Formula; Symmetry; System; Method; Remark; Formation energy [eV]
TlAlI4; P2_1/c; neutral missing iodine atom (site 1 of 4), 24-atom cell, from the pure elements; PBEsol; -; 2.73
Ag9In2Bi; P4/mmm; neutral Ag vacancy (site 1 of 4), 24-atom cell, from the pure elements; r2SCAN; -; 0.46
FeAlO4; I4_1md; neutral missing oxygen atom (next to 2 Al and 1 Fe), 36-atom cell, from the pure elements; HSE06; "not the ground state; doubtful: it includes the strain energy of another functional's geometry"; 0.03
Sr2AuZn4Al3; P-4m2; neutral missing aluminum atom (4-fold site), 40-atom cell, from the pure elements; r2SCAN; -; 1.06
Nb2Rh3Ni3; Pmmm; neutral rhodium-on-nickel antisite (next to 4 Nb, 2 Ni and 6 Rh), 32-atom cell, from the pure elements; HSE06; doubtful: it includes the strain energy of another functional's geometry; -0.48
BaSrSi; F-43m; neutral Ba vacancy, 24-atom cell, from the pure elements; WC; doubtful: it includes the strain energy of another functional's geometry; 2.17
CaPbTi2O6; P4mm; neutral calcium-on-titanium antisite (site 2 of 2), 40-atom cell, from the pure elements; r²SCAN+rVV10; -; 7.45
NiAlSn; F-43m; neutral Sn vacancy, 24-atom cell, from the pure elements; LAK; doubtful: it includes the strain energy of another functional's geometry; 2.47
Hf2Ta3Ge4; P2_1/c; neutral tantalum-on-germanium antisite (next to 1 Ge, 3 Hf and 5 Ta), 36-atom cell, from the pure elements; PET-OMat-S (machine-learned potential); -; 2.95
Pd6InSb; P4/mmm; neutral Sb vacancy, 32-atom cell, from the pure elements; MACE-MPA-0 (machine-learned potential); -; 2.96
ZrMnGa5; P4/mmm; neutral missing gallium atom (12-fold site), 28-atom cell, from the pure elements; HSE06; doubtful: it includes the strain energy of another functional's geometry; 0.47
Hf3C2Si; P6_3/mmc; neutral boron interstitial defect, 36-atom cell, from the pure elements; PBEsol; -; -0.22
Sr2TiPbO6; P2_1/c; neutral missing lead atom, 40-atom cell, from the pure elements; PBEsol; -; 7.62
Hf8C5N3; R-3m; neutral Hf vacancy (next to 4 C and 2 N), 32-atom cell, from the pure elements; r2SCAN; -; 6.52
ScHf2NbO8; I-4; neutral scandium-on-hafnium antisite (8-fold site), 24-atom cell, from the pure elements; r2SCAN; doubtful; 2.95
CuPtSb; F-43m; neutral missing platinum atom, 24-atom cell, from the pure elements; vdW-DF-C09; doubtful: it includes the strain energy of another functional's geometry; 0.94
Ca4Ag3Ge; R-3m; neutral missing silver atom (next to 6 Ag and 8 Ca), 32-atom cell, from the pure elements; r2SCAN; -; 0.71
CoGa4Al; I4/mcm; neutral gallium-on-aluminum antisite, 24-atom cell, from the pure elements; LDA; doubtful: it includes the strain energy of another functional's geometry; 0.19
Sr2Ir5Ge4; Fmmm; neutral missing strontium atom, 33-atom cell, from the pure elements; HSE06; doubtful: it includes the strain energy of another functional's geometry; 3.47
Fe4CoAl2; R-3m; neutral Al-on-Fe antisite (next to 4 Al, 3 Co and 7 Fe), 28-atom cell, from the pure elements; HSE06; doubtful: it includes the strain energy of another functional's geometry; -0.40
VBr2; P-3m1; neutral He interstitial, 27-atom cell, V-rich; r²SCAN+rVV10; not the ground state; 0.36
ordered In0.375Ga0.625As; P1; neutral missing indium atom (site 3 of 3), 32-atom cell, from the pure elements; HSE06; doubtful: it includes the strain energy of another functional's geometry; 4.06
ordered Y3GeSe1.5S0.5; P-1; neutral sulfur-on-germanium antisite, 36-atom cell, from the pure elements; r²SCAN+SOC; doubtful: it includes the strain energy of another functional's geometry; -2.12
Al4P3As; Pmm2; neutral Al vacancy (next to 4 P), 32-atom cell, from the pure elements; SevenNet-l3i5 (machine-learned potential); -; 3.51